| Compound | Symmetry | System | Functional | Remark | Change in the work function from the clean surface's [eV] |
|---|---|---|---|---|---|
| Cu (copper) | Fm3̄m | atomic Br adsorbate on the (111)-oriented surface, Br adsorbed mid-terrace on unreconstructed vicinal (332), coordinated to 2 terrace Cu, close-packed B-type steps (triangular microfacet), terrace width 11.7 Å, one Br per 7.6 Å of step | GGA-PBEsol | converged only to about 0.04 eV | 0.02 |
| Co (cobalt metal) | Fm3̄m | atomic F adsorbate on the (111)-oriented surface, non-reconstructed (332) vicinal, 11.3 Å terraces separated by close-packed type-B steps with triangular microfacets, F at the step in 2-fold coordination with edge Co, F–F spacing 7.3 Å along the step | GGA-PBEsol | converged only to about 0.04 eV | 0.36 |
| W (wolfram) | Im3̄m | manganese impurity atom on the (110) facet, Mn adatom at the step of unreconstructed vicinal (5 4 1̄), 11.6 Å wide terraces, one Mn every 8.2 Å along the [11̄1] step direction | GGA-PBEsol | converged only to about 0.04 eV | -0.12 |
| Mo | Im-3m | adsorbed atomic S on the (110) surface, unreconstructed, with the step along [1-11], on the vicinal (5 4 -1) surface with terraces 11.5 Å wide, one S per 8.1 Å of step, with S at the step, bonded to 1 Mo of the terrace, 1 Mo of the step's edge and 2 Mo of the step's foot | GGA-PBEsol | converged only to about 0.04 eV | 0.03 |
| Al (aluminium) | Fm3̄m | atomic F adsorbate on the (111)-oriented surface, F adsorbed mid-terrace on unreconstructed vicinal (332), coordinated to 1 terrace Al, close-packed B-type steps (triangular microfacet), terrace width 13.1 Å, one F per 8.5 Å of step | GGA-PBEsol | converged only to about 0.04 eV | 0.40 |